DFT results

Compound, Case, Theory, Remark, "Ga 1s binding energy shift without final-state effects, relative to the Ga average in the defect-free film [eV]", Initial-state Ga 1s core-level shift (CLS) from the same atom's binding energy in the pristine structure [eV]
a-InGaZnO4 (cooling rate 270 K/ps), "Ga atom (bonded to 5 O; 4.00 Å from the defect) at interstitial H (charge +1; as a hydroxyl; nearest metals Zn at 2.5 Å, Ga at 2.6 Å, In at 2.6 Å, Zn at 2.9 Å and In at 3.1 Å)", r²SCAN, "not checked against measurements; a learned potential made the glass; without the cell's charged background, about 0.2 eV higher per unit of positive charge; with the core hole its sign may differ", -0.19, 0.12